Computed values

With HSE06 on r2SCAN geometries, we obtain for an In atom (with a share of the trapped electrons; neighbours O at 2.16, 2.21 and 2.48 Å; nearest metal In at 2.97 Å; 3.63 Å from the defect) at an O vacancy holding one H (charge -1; as H on metal; the missing O was bonded to 1 In, 2 Ga and 1 Zn; nearest metals Ga at 1.8 Å, Ga at 2.2 Å, In at 2.5 Å, Ga at 3.0 Å and Zn at 3.2 Å) in amorphous In-Ga-Zn oxide (In:Ga:Zn = 3:2:1) (remark: such values missed their lab check, which had only other elements; a learned potential made the glass; it may ionize in a larger cell; metals trap two of the electrons, and in HSE06 such forms are almost never as stable as charge +1; includes a lasting rearrangement of the glass) a C_Q (e²qQ/h) of ¹¹⁵In of 344 MHz and an asymmetry ηQ of the quadrupole coupling tensor of 0.61. Calculations on an In atom (bonded to 6 O; 3.72 Å from the defect) at an O vacancy holding one H (charge +1; as H on metal; the missing O was bonded to 4 In; nearest metals In at 2.1 Å, In at 2.3 Å, In at 2.3 Å, In at 2.5 Å and In at 3.1 Å) in amorphous mixed oxide of indium, gallium and zinc in the atomic proportions 3:1:1 with LAK on r2SCAN geometries (remark: such values missed their lab check, which had only other elements; a learned potential made the glass) yield a C_Q (e²qQ/h) of ¹¹⁵In of -132 MHz. Calculations on an In atom (bonded to 6 O at 2.06 to 2.51 Å) in amorphous In2O3 (defect-free, quenched sample 6) with r2SCAN (remark: such values missed their lab check, which had only other elements; a learned potential made the glass; the sign means little, as η is near 1) yield a C_Q (e²qQ/h) of ¹¹⁵In of -238 MHz and an asymmetry ηQ of the quadrupole coupling tensor of 0.99. Calculations on an In atom (bonded to 6 O; 3.63 Å from the defect) at two interstitial H from a split H2 (charge 0; as one H on metal and a hydroxyl; the metals nearest to either H are Zn at 1.6 Å, Zn at 2.4 Å, Zn at 2.4 Å, Zn at 2.5 Å and In at 2.6 Å) in amorphous In-Zn-O with In:Zn = 1:2 with LAK on r2SCAN geometries (remark: such values missed their lab check, which had only other elements; a learned potential made the glass) yield a C_Q (e²qQ/h) of ¹¹⁵In of 199 MHz. With LAK on r2SCAN geometries, we obtain for an In atom (bonded to 5 O and 1 H; to 6 O without the defect; 2.31 Å from the defect) at an O vacancy holding one H (charge +1; as H on metal; the missing O was bonded to 3 In and 1 Ga; nearest metals Ga at 1.9 Å, In at 2.1 Å, In at 2.3 Å, In at 2.7 Å and In at 3.6 Å) in amorphous In-Ga-O with In:Ga = 1:2 (remark: such values missed their lab check, which had only other elements; a learned potential made the glass) a C_Q (e²qQ/h) of ¹¹⁵In of 321 MHz. Calculations on an In atom (bonded to 6 O; 3.78 Å from the defect) at an O vacancy holding one H (charge -1; as H on metal; the missing O was bonded to 1 In and 2 Ga; nearest metals Ga at 1.7 Å, Ga at 1.9 Å, In at 1.9 Å, In at 3.2 Å and In at 3.3 Å) in amorphous In-Ga-O with In:Ga = 2:1 with r2SCAN (remark: such values missed their lab check, which had only other elements; a learned potential made the glass; it may ionize in a larger cell; metals trap two of the electrons, and in HSE06 such forms are almost never as stable as charge +1) yield a C_Q (e²qQ/h) of ¹¹⁵In of -221 MHz and an asymmetry ηQ of the quadrupole coupling tensor of 0.50. Calculations on an In atom (bonded to 6 O at 2.14 to 2.31 Å) (the higher in coupling of 2 such) in amorphous mixed oxide of indium, gallium and zinc in the atomic proportions 10:1:1 (pristine structure from quench run 7) with HSE06 on r2SCAN geometries (remark: such values missed their lab check, which had only other elements; a learned potential made the glass) yield a C_Q (e²qQ/h) of ¹¹⁵In of 260 MHz. With LAK on r2SCAN geometries, we obtain for an In atom (bonded to 5 O; 3.69 Å from the defect) at an O vacancy (charge 0; the missing O was bonded to 2 In and 1 Ga; nearest metals Ga at 1.6 Å, In at 2.0 Å, In at 2.3 Å, In at 3.6 Å and In at 3.7 Å) in amorphous In-Ga oxide (In:Ga = 1:1) (remark: such values missed their lab check, which had only other elements; a learned potential made the glass) a C_Q (e²qQ/h) of ¹¹⁵In of -161 MHz. Calculations on an In atom (bonded to 5 O at 2.06 to 2.30 Å) in amorphous In-Ga-Zn oxide (In:Ga:Zn = 1:1:2) (defect-free, quenched sample 7) with HSE06 on r2SCAN geometries (remark: such values missed their lab check, which had only other elements; a learned potential made the glass) yield a C_Q (e²qQ/h) of ¹¹⁵In of 342 MHz. With HSE06 on r2SCAN geometries, we obtain for an In atom (bonded to 5 O; to 6 O without the defect; 2.31 Å from the defect) at an O vacancy with one H 4.6 Å away (charge -1; as H on metal; the missing O was bonded to 3 In and 1 Zn; the metals nearest to the vacant site are In at 1.7 Å, In at 2.3 Å, In at 2.5 Å, In at 2.5 Å and Zn at 3.5 Å) in amorphous In-Zn-O with In:Zn = 1:1 (remark: such values missed their lab check, which had only other elements; a learned potential made the glass; it may ionize in a larger cell; metals trap two of the electrons, and in HSE06 such forms are almost never as stable as charge +1) a C_Q (e²qQ/h) of ¹¹⁵In of 273 MHz. With LAK on r2SCAN geometries, we obtain for an In atom (bonded to 5 O; 2.96 Å from the defect) at interstitial H (charge -1; as a hydroxyl; nearest metals Zn at 2.3 Å, In at 2.6 Å, In at 2.6 Å, Zn at 2.9 Å and In at 3.0 Å) in amorphous mixed oxide of indium, gallium and zinc in the atomic proportions 4:1:1 (remark: such values missed their lab check, which had only other elements; a learned potential made the glass; it may ionize in a larger cell; metals trap two of the electrons, and in HSE06 such forms are almost never as stable as charge +1) a C_Q (e²qQ/h) of ¹¹⁵In of 265 MHz. Calculations on an In atom (bonded to 5 O; 3.10 Å from the defect) at an O vacancy holding two H (charge 0; as two H on metals; the missing O was bonded to 1 In and 2 Ga; nearest metals In at 1.9 Å, Ga at 2.0 Å, Ga at 2.5 Å, Ga at 3.2 Å and Ga at 3.6 Å) in amorphous In-Ga-Zn oxide (In:Ga:Zn = 2:3:1) with LAK on r2SCAN geometries (remark: such values missed their lab check, which had only other elements; a learned potential made the glass; includes a lasting rearrangement of the glass) yield a C_Q (e²qQ/h) of ¹¹⁵In of 173 MHz. With HSE06 on r2SCAN geometries, we obtain for an In atom (bonded to 6 O at 2.04 to 2.49 Å) in amorphous In-Zn-O with In:Zn = 5:1 (pristine structure from quench run 7) (remark: such values missed their lab check, which had only other elements; a learned potential made the glass) a C_Q (e²qQ/h) of ¹¹⁵In of -306 MHz. Calculations on an In atom (bonded to 6 O at 2.03 to 2.59 Å) in amorphous In-Zn oxide (In:Zn = 2:1) (defect-free, quenched sample 4) with r2SCAN (remark: such values missed their lab check, which had only other elements; a learned potential made the glass) yield a C_Q (e²qQ/h) of ¹¹⁵In of -351 MHz and an asymmetry ηQ of the quadrupole coupling tensor of 0.58. Calculations on an In atom (bonded to 5 O; to 6 O without the defect; 2.76 Å from the defect) at interstitial H (charge +1; as a hydroxyl; nearest metals In at 2.7 Å, In at 2.7 Å, In at 2.8 Å, In at 2.9 Å and In at 3.0 Å) in amorphous In-Ga-O with In:Ga = 3:1 with LAK on r2SCAN geometries (remark: such values missed their lab check, which had only other elements; a learned potential made the glass; includes a lasting rearrangement of the glass; the sign means little, as η is near 1) yield a C_Q (e²qQ/h) of ¹¹⁵In of 227 MHz. With LAK on r2SCAN geometries, we obtain for an In atom (bonded to 6 O; 3.91 Å from the defect) at an O vacancy holding one H (charge +1; as H on metal; the missing O was bonded to 2 In, 1 Ga and 1 Zn; nearest metals Ga at 1.7 Å, In at 2.2 Å, In at 2.5 Å, Zn at 2.5 Å and Ga at 3.2 Å) in amorphous In-Ga-Zn oxide (In:Ga:Zn = 2:1:3) (remark: such values missed their lab check, which had only other elements; a learned potential made the glass; the sign means little, as η is near 1) a C_Q (e²qQ/h) of ¹¹⁵In of -154 MHz. With r2SCAN, we obtain for an In atom (bonded to 5 O at 2.12 to 2.25 Å) in amorphous mixed oxide of indium, gallium and zinc in the atomic proportions 2:1:2 (pristine structure from quench run 5) (remark: such values missed their lab check, which had only other elements; a learned potential made the glass) a C_Q (e²qQ/h) of ¹¹⁵In of -142 MHz and an asymmetry ηQ of the quadrupole coupling tensor of 0.82. Calculations on an In atom (bonded to 6 O; 3.98 Å from the defect) at an O vacancy holding one H (charge -1; as H on metal; the missing O was bonded to 1 In, 2 Ga and 1 Zn; nearest metals Zn at 1.9 Å, Ga at 1.9 Å, In at 2.5 Å, Ga at 2.9 Å and Ga at 3.1 Å) in InGaZnO4 in the amorphous phase with LAK on r2SCAN geometries (remark: such values missed their lab check, which had only other elements; a learned potential made the glass; it may ionize in a larger cell; metals trap two of the electrons, and in HSE06 such forms are almost never as stable as charge +1; includes a lasting rearrangement of the glass) yield a C_Q (e²qQ/h) of ¹¹⁵In of 164 MHz. Calculations on an In atom (bonded to 6 O; to 5 O without the defect; 3.22 Å from the defect) at interstitial H (charge -1; as H on metal; nearest metals Ga at 1.5 Å, Ga at 2.7 Å, Ga at 2.9 Å, In at 3.2 Å and Ga at 3.3 Å) in amorphous In-Ga-O with In:Ga = 1:5 with r2SCAN (remark: such values missed their lab check, which had only other elements; a learned potential made the glass; usually not the lowest form at this charge; includes a lasting rearrangement of the glass) yield a C_Q (e²qQ/h) of ¹¹⁵In of -299 MHz and an asymmetry ηQ of the quadrupole coupling tensor of 0.71. With LAK on r2SCAN geometries, we obtain for an In atom (bonded to 5 O and 1 H; to 6 O without the defect; 2.25 Å from the defect) at an O vacancy holding two H (charge +2; as one H on metal and a hydroxyl; the missing O was bonded to 4 In; nearest metals In at 2.1 Å, In at 2.3 Å, In at 2.3 Å, In at 2.6 Å and Ga at 3.5 Å) in amorphous mixed oxide of indium, gallium and zinc in the atomic proportions 3:1:2 (remark: such values missed their lab check, which had only other elements; a learned potential made the glass) a C_Q (e²qQ/h) of ¹¹⁵In of 133 MHz.